Calculated properties

Calculations on Co₅Ge (P2/m) with v2-sregTM yield a net magnetic moment of 1.25 μB per atom.